DFT results

stannite-type Cu2CdSnSe4, +3% uniaxial strain along [001] by r2SCAN -> lowest optical phonon at the zone centre (negative if imaginary) 49.54 cm⁻¹
ZrIrCuZn (space group I-4m2) by PBEsol -> lowest optical phonon at the zone centre (negative if imaginary) 126.0 cm⁻¹